Simulation summary

The reaction O-H* + O-Co(iPr-amd)* → (O)2Co* + HiPr-amd (later ligand exchange; following O-H* + Co(iPr-amd)2 → O-Co(iPr-amd)* + HiPr-amd; the grafted Co is bonded to one O of the surface; iPr-amd = N,N'-diisopropylacetamidinato) on amorphous SiO2 with 4.1 OH per nm² (1.45 nm² cell) was studied in RPBE//r2SCAN+rVV10 (remark: r2SCAN+rVV10 missed its lab check on barriers; a spin crossing wasn't calculated; may be largely strain; one patch of a glass that a learned potential made; the reference surface isn't in its lowest form), where its energy barrier measured from the start of the path equals 0.11 eV, its activation energy of the reverse reaction starting from the adsorbed products equals 0.60 eV and its overall kinetic barrier for reaction and desorption (largest cumulative climb between any state and a later one) equals 0.82 eV.

The etch step (*N)2(*NH)Si(OCH3) + HF(g) + H2O(g) → (*N)2(*NH)SiF + CH3OH(g) + H2O(g) (HF replacing OCH3, with H2O as the proton's relay) on β-phase Si3N4 (0001) surface functionalized with NH2 at 6.0 groups/nm² and NH at 6.0 groups/nm² (periodic slab with a lateral area of 1.50 nm²) was studied in r2SCAN+rVV10 (remark: this method missed its lab check on barriers; a lower path may exist; a proton is already shared or passed in the adsorbed state), where its activation energy from the adsorbed state equals 1.76 eV.